Simulation summary

crystal & space group & case & functional & strain perpendicular to the (0001) plane [%] \\
\hline
ordered In0.4Ga0.6As & R3m, #160 & -0.75% isotropic strain within the (0001) plane & PBEsol & 0.398 \\